First-principles data

Formula  Space group  Functional  Formation energy [eV per atom]
LiAcPuO<sub>6</sub>  P312  r²SCAN  -2.53
Sr3PtP4  Immm  r²SCAN  -1.12
La2GeP  Cmcm  r2SCAN+rVV10  -1.38
Cs<sub>2</sub>UNp<sub>2</sub>Se<sub>6</sub>  C2/m  r2SCAN+rVV10  -1.73